Computed values

compound & space group & theory & remark & magnetic moment per atom [μB per atom] \\
\hline
Ca$_2$VO$_3$ & Immm & DFT-r2SCAN & - & 0.00 \\
fluorcaphite (SrCa$_4$(PO$_4$)$_3$F) & - & DFT-r2SCAN & - & 0.00 \\
MgGaF$_5$ & C222$_1$ & DFT-r2SCAN & - & 0.00 \\
Ti$_2$CrB$_2$ & P4/mbm & DFT-PBEsol & - & 0.00 \\
HfTaN & P3m1 & DFT-r2SCAN & - & 0.00 \\
In5GeSb3Te & P1 & r2SCAN+rVV10 & - & 0.00 \\
NbCo$_2$B & P2$_1$/c & DFT-r2SCAN & - & 0.00 \\
CaPd2O4 & I41/a & DFT-r2SCAN & - & 0.20 \\
Ti6Sn2P & P-62m & DFT-r2SCAN & - & 0.00 \\
Zr$_2$Be$_2$Tl & P4/mbm & DFT-r2SCAN & - & 0.00 \\
rhombohedral SnTe & - & r2SCAN+rVV10 & - & 0.00 \\
Sc$_6$ReO$_{12}$ & R$\bar{3}$ & DFT-r2SCAN & the magnetic order is undecided & 0.05 \\